Q: What does r2SCAN give for NaMn2S4 (P2/m, No. 10)?
A: The net magnetization is 0.00 μB/atom.